First-principles data

Task: estimate the r²SCAN result for monoclinic Na3CuF7 in Cm.
Answer: mean Na Bader volume 8.5 Å³, mean Cu Bader volume 6.9 Å³ and mean F Bader volume 15.2 Å³